Simulation summary

Compound; Functional; Remark; Thermochemical threshold energy at 0 K [eV]
the gas-phase dissociative electron attachment e⁻ + TiF2 → TiF⁻ + F; PBE0-D3(BJ)//ωB97X-D3(BJ); not checked against measurements; 5.45